With r2SCAN, we obtain for CaCoPt2Si2 (Cmmm) an E_f of -0.83 eV per atom.